Simulation summary

## Ba2SrWO6 in C2/m, (010) surface, 6.0 Å film
DFT (PBEsol) results
computed energy band gap: 2.59 eV

## FeCo4Ni3 in Pm
BEEF-vdW results
net spin moment: 1.39 μ_B/atom